Simulation summary

| crystal | space group | system | theory | remark | theoretical band-gap energy [eV] |
|---|---|---|---|---|---|
| Cs$_{2}$PtF$_{5}$ | P4/mmm | - | DFT (PBEsol) | - | 0.00 |
| W$_{5}$MoN$_{6}$ | P3m1 | (0001) in-plane biaxial strain of +1% | BEEF-vdW | - | 0.00 |
| KGdTe$_{2}$ | R-3m | - | HSE06 hybrid DFT | - | 1.66 |
| Sn$_{2}$HfS$_{6}$ | - | two-dimensional (2D) nanosheet, cell parameters taken from Sn$_{2}$PtS$_{6}$ | HSEsol | - | 1.89 |
| C6H8N10O10 | P-1 | - | rVV10 | - | 2.20 |
| LiVPtHg | F-43m | cell parameters taken from LiVPtZn | DFT-LDA | - | 0.51 |
| PtCuGaCd | F-43m | - | HSE06 hybrid DFT | - | 0.00 |
| Hf3Ni3Ge2Si | P-62m | on the lattice of Hf3Ti3Ge2Si | DFT (PBEsol) | - | 0.00 |
| SbI2 | C2/m | - | r2SCAN+D3(BJ) | - | 0.80 |
| Mg$_{2}$ZnSe$_{2}$Te | I-4m2 | shear strain of +1.12% between the [100] and [001] directions | r2SCAN meta-GGA | - | 2.13 |
| La$_{3}$Pd$_{4}$Cu$_{4}$ | Immm | +0.5% axial strain in the [100] direction | HSE06 hybrid DFT | - | 0.00 |
| HfZr3O8 | R-3m | - | HSE06 hybrid DFT | - | 5.07 |
| TaHf$_{7}$ | I4/mmm | cell parameters taken from TaNb$_{7}$ | HSE06 hybrid DFT | - | 0.00 |
| Y3Si2C2 | I4/mmm | - | r2SCAN meta-GGA | - | 0.00 |
| CoNi$_{3}$ | P-6m2 | - | PBEsol+SOC | - | 0.00 |
| LuTeSe2O | P4/nmm | - | HSE06 hybrid DFT | - | 0.00 |
| Na$_{2}$CdGeS$_{4}$ | Pmn2$_{1}$ | - | r2SCAN meta-GGA | - | 2.24 |
| SrMnIn3 | Pm-3m | - | N12-SX | - | 0.00 |
| CdZr$_{3}$O | Cmcm | cell parameters taken from MgZr$_{3}$O | DFT-LDA | - | 0.00 |
| C10H22Cl4Se2Sn | C2/c | at 1 GPa | HSE06+D3 | - | 3.99 |
| MgLa$_{2}$TiO$_{6}$ | R-3 | - | RS-DDH | - | 5.25 |
| Al4InP2Sb3 | Imm2 | - | HSE06 hybrid DFT | - | 1.37 |
| Ba3SrFe2Se9 | P3m1 | at 3 GPa | HSE12s | not the ground state | 0.00 |
| Sr$_{2}$NiO$_{3}$Br | P4/nmm | - | PBEsol+DMFT | - | 0.00 |